Simulation summary

1. tetragonal Cu4HfSe4 (space group I-42m): r²SCAN mean on-site interatomic force constant (IFC) for Cu 57 N/m, mean on-site interatomic force constant (IFC) for Hf 281 N/m, mean on-site interatomic force constant (IFC) for Se 138 N/m
2. tetragonal Sc2Ir5SiB2 (space group P4/mbm): r²SCAN with spin–orbit coupling (remark: The undoped crystal's own electrons and holes change the coefficient by 10 μV/K or more up to 10²¹ per cm³ at 300 K, up to 10²¹ at 600 K and up to 10²¹ at 900 K, and the second set's often at heavier doping and lower temperature too. Those values, of which some even have their sign reversed, hang on the overlap, and on giving electrons and holes the same relaxation time. r2SCAN can close a real gap. HSE06 gives these bands no gap) intrinsic carrier density at 300 K 4.6e+21 cm⁻³, intrinsic carrier density at 600 K 4.6e+21 cm⁻³, intrinsic carrier density at 900 K 4.6e+21 cm⁻³
3. monoclinic CrWO3 (space group P21/c), temperature: 600 K: r²SCAN+U heat-carrier mean free path (median) 27 nm, median speed of heat-carrying phonons 3.0 km/s, median heat-carrier lifetime 7.5 ps
4. tetragonal Ba2ZrTiN4 (space group P4mm): r²SCAN frequency ω of the strongest infrared-active mode 357 cm-1, IR intensity of the most intense mode 7583 km/mol, total integrated IR intensity 13653 km/mol, maximum polar LO phonon wavenumber 820 cm-1
5. orthorhombic IrSbS (space group Pca21), conduction electrons: HSE06 with spin–orbit coupling Seebeck coefficient S at T = 300 K and doping concentration 1e+18 cm⁻³ -440 μV K⁻¹, Seebeck coefficient S at T = 300 K and doping concentration 1e+19 cm⁻³ -246 μV K⁻¹, Seebeck coefficient S at T = 300 K and doping concentration 1e+20 cm⁻³ -88 μV K⁻¹, Seebeck coefficient S at T = 300 K and doping concentration 1e+21 cm⁻³ -38 μV K⁻¹
6. KNbO3 (space group Amm2): r²SCAN Nb–O nearest-neighbor distance 1.87 Å, K–O nearest-neighbor distance 2.74 Å
7. CrGeSe3 (space group R-3), at 300 K: r²SCAN+rVV10 lattice thermal conductivity κL in the a direction 19 W/mK, κ_lat (b axis) 19 W/mK, phonon thermal conductivity parallel to c 2.0 W/mK
8. tetragonal barium indium oxide (space group I-42m): r²SCAN no 2.046, n (E ∥ c) 2.013
9. tetragonal zinc germanium diphosphide (space group P-4m2): r²SCAN electronic contribution to the dielectric constant 11.1, ε0 − ε∞ 1.63, RI 3.33, optical birefringence 0.041, normal-incidence reflectivity from ε∞ 0.289, αel 14.6 Å³ per formula unit; vs experimental value: ZnGeP2 (I-42d): size of the birefringence 0.0397 (long-wavelength infrared); ZnGeP2 (chalcopyrite, I-42d): electronic permittivity 10.07, refractive index 3.09
10. monoclinic CaAl4Si2O10(OH)2 (space group Cc), hole-type charge carriers: HSE06 with spin–orbit coupling (remark: The holes are so heavy that they may hop rather than move in bands, which the calculation assumes) Seebeck coefficient S at T = 300 K and doping concentration 1e+18 cm⁻³ 780 μV K⁻¹, Seebeck coefficient S at T = 300 K and doping concentration 1e+19 cm⁻³ 582 μV K⁻¹, Seebeck coefficient S at T = 300 K and doping concentration 1e+20 cm⁻³ 383 μV K⁻¹, Seebeck coefficient S at T = 300 K and doping concentration 1e+21 cm⁻³ 182 μV K⁻¹
11. rhombohedral Ca3RuO6 (space group R-3), temperature: 600 K: r²SCAN frequency below which phonons contribute 50% of κL in 100 nm grains 71 cm-1, frequency below which phonons contribute 90% of κL in 100 nm grains 205 cm-1
12. alpha-beryllium dihydride (space group Ibam), conduction electrons: HSE06 with spin–orbit coupling maximum PF/τ at 300 K with a Seebeck coefficient of at least 100 μV/K in magnitude 5.5 ×10¹⁰ W/(m K² s), maximum PF/τ at 600 K with a Seebeck coefficient of at least 100 μV/K in magnitude 22 ×10¹⁰ W/(m K² s)
13. monoclinic Pr(SO4)Cl (space group P21/c), temperature: 300 K: r²SCAN lattice thermal conductivity κL in the a direction 1.1 W/mK, κ_lat (b axis) 1.1 W/mK, phonon thermal conductivity parallel to c 0.91 W/mK
14. ZrPtSn (space group F-43m): r²SCAN average vibrational frequency of the zirconium atoms 184 cm-1, average vibrational frequency of the platinum atoms 120 cm-1, average vibrational frequency of the tin atoms 147 cm-1
15. trigonal Ba3Zn3(TeO6)(PO4)2 (space group P321), conduction electrons: r²SCAN with spin–orbit coupling Seebeck coefficient S at T = 900 K and doping concentration 1e+18 cm⁻³ -555 μV K⁻¹, Seebeck coefficient S at T = 900 K and doping concentration 1e+19 cm⁻³ -358 μV K⁻¹, Seebeck coefficient S at T = 900 K and doping concentration 1e+20 cm⁻³ -172 μV K⁻¹, Seebeck coefficient S at T = 900 K and doping concentration 1e+21 cm⁻³ -35 μV K⁻¹
16. tetragonal CaCu4P2 (space group P42/mnm): r²SCAN with spin–orbit coupling (remark: The undoped crystal's own electrons and holes change the coefficient by 10 μV/K or more up to 10²¹ per cm³ at 300 K, up to 10²¹ at 600 K and up to 10²¹ at 900 K, and the second set's often at heavier doping and lower temperature too. Those values, of which some even have their sign reversed, hang on the overlap, and on giving electrons and holes the same relaxation time. r2SCAN can close a real gap) intrinsic Seebeck coefficient along the a axis at 300 K -16 μV K⁻¹, intrinsic Seebeck coefficient along the a axis at 600 K -31 μV K⁻¹, intrinsic Seebeck coefficient along the a axis at 900 K -46 μV K⁻¹, intrinsic c-axis thermopower at 300 K 5 μV K⁻¹, intrinsic c-axis thermopower at 600 K 8 μV K⁻¹, intrinsic c-axis thermopower at 900 K 10 μV K⁻¹
17. orthorhombic Cs3IO5 (space group Cmcm), hole-type charge carriers: HSE06 with spin–orbit coupling (remark: The holes are so heavy that they may hop rather than move in bands, which the calculation assumes) peak relaxation-time-normalized power factor at 300 K 4.4 ×10¹⁰ W/(m K² s), peak relaxation-time-normalized power factor at 600 K 3.9 ×10¹⁰ W/(m K² s), peak relaxation-time-normalized power factor at 900 K 3.4 ×10¹⁰ W/(m K² s)
18. monoclinic Cs4Cu3F10 (space group C2), temperature: 300 K: r²SCAN heat-carrier mean free path (median) 12 nm, median speed of heat-carrying phonons 1.6 km/s, median heat-carrier lifetime 6.9 ps
19. tetragonal Ca3W2N6 (space group I4/mmm), conduction electrons: HSE06 with spin–orbit coupling Seebeck coefficient S at T = 600 K and doping concentration 1e+18 cm⁻³ -2 μV K⁻¹, Seebeck coefficient S at T = 600 K and doping concentration 1e+19 cm⁻³ -2 μV K⁻¹, Seebeck coefficient S at T = 600 K and doping concentration 1e+20 cm⁻³ -3 μV K⁻¹, Seebeck coefficient S at T = 600 K and doping concentration 1e+21 cm⁻³ -12 μV K⁻¹
20. hexagonal SmRhSn (space group P-62m): r²SCAN average linear TEC at T = 100 K 9.1 ppm/°C, average linear TEC at T = 200 K 10.9 ppm/°C, average linear TEC at T = 300 K 11.3 ppm/°C, average linear TEC at T = 400 K 11.5 ppm/°C, average linear TEC at T = 500 K 11.6 ppm/°C, average linear TEC at T = 700 K 11.7 ppm/°C
21. CuFe2InSe4 (space group I-42m): r²SCAN+U and PBEsol+U (remark: signs depend on the cell's orientation) piezoelectric charge constant (d14) 1.5 pC/N, piezoelectric charge constant (d36) 1.6 pC/N
22. monoclinic InSnF3 (space group Cm): r²SCAN (remark: signs depend on the cell's orientation) frequency-doubling coefficient d12 11.1 pm/V, frequency-doubling coefficient d32 -7.61 pm/V, frequency-doubling coefficient d33 6.71 pm/V, frequency-doubling coefficient d13 5.04 pm/V, frequency-doubling coefficient d31 -2.20 pm/V, frequency-doubling coefficient d11 -0.63 pm/V
23. paraguanajuatite (dibismuth triselenide), conduction electrons: HSE06 with spin–orbit coupling Seebeck coefficient S at T = 300 K and doping concentration 1e+18 cm⁻³ -191 μV K⁻¹, Seebeck coefficient S at T = 300 K and doping concentration 1e+19 cm⁻³ -84 μV K⁻¹, Seebeck coefficient S at T = 300 K and doping concentration 1e+20 cm⁻³ -40 μV K⁻¹
24. MgNi2AsO6 (space group P1): r²SCAN+U Mg root mean square displacement (1D RMSD) at 298 K 0.070 Å, Ni root mean square displacement (1D RMSD) at 298 K 0.059 Å, As root mean square displacement (1D RMSD) at 298 K 0.053 Å, O root mean square displacement (1D RMSD) at 298 K 0.067 Å